Computed values

[PBEsol ΔSCF on r2SCAN+rVV10 geometries] bare monoclinic HfO2(001), Cl atom (bonded to Ta; Cl-Ta 2.31 Å) of intact adsorbed TaCl5, coverage 0.95 per nm² (remark: not checked against measurements; the surface is metastable, as it has a lower form; at best metastable, as a reacted form is lower): core-level Cl 2p3/2 binding-energy shift (relative to Cl bonded to Ta in gaseous TaCl5, a mean over 5 such atoms) = -1.47 eV